DFT results

formula, symmetry, theory, result
tetragonal yttrium silver chromium oxide (YAgCr2O8), I-4m2, r2SCAN shifted to the HSE06 gap, "refractive index n (λ → ∞) 2.29; high-frequency dielectric constant 5.24; index of refraction n for 589 nm light 2.46; long-wavelength birefringence 0.101; Δn(589 nm) 0.115; E_onset (direct absorption, α = 1/μm) 2.77 eV"
cubic Zr6Rb8GeBr20, Fm-3m, r2SCAN+rVV10, Rb 4p electron count per atom (filled states) 6.0; centroid of the occupied Rb 4p PDOS (E_VBM = 0) -12.56 eV; Zr 4d electron count per atom (filled states) 2.8; centroid of the occupied Zr 4d PDOS (E_VBM = 0) -3.67 eV; Ge 4s electron count per atom (filled states) 1.2; centroid of the occupied Ge 4s PDOS (E_VBM = 0) -10.26 eV